PbMg(BO₃)₂ [R3̄, No. 148] was studied in HSE06+D3, where its heat of formation equals -2.15 eV per atom.
Within DFT (PBE), CaTh₂N₃ [P3̄m1, No. 164] is found to have a V/N of 17.1 Å^3/atom.
the iridium contact on phosphorus-passivated GaP(110) was studied in our DFT code (PBE), where its electron barrier height equals 1.01 eV, its midgap state density (log10) equals 13.91 per eV and cm² and its work per unit area to separate the interface into two free surfaces equals 1.21 J/m2.
diamond (C) doped with boron to 10^19 cm⁻³ at a growth temperature of 1700 °C was studied in VASP (PBEsol with hybrid band edges) (remark: an upper limit), where its base-10 logarithm of the compensating charge per cubic centimeter equals 12.
GaAlSeS₂ [P3̄m1, No. 164] was studied in optB86b-vdW, where its V/N equals 21.3 Å^3/atom.
YScAu₂ [Fm3̄m, No. 225] was studied in r2SCAN+rVV10, where its heat of formation equals -0.85 eV per atom.
Within r2SCAN+rVV10, LiTlF4 [I41/a] is found to have a heat of formation of -2.47 eV per atom.
Within r2SCAN meta-GGA, rhombohedral LaGaO3 [R-3c] is found to have a total magnetic moment per atom of 0.00 μB/atom.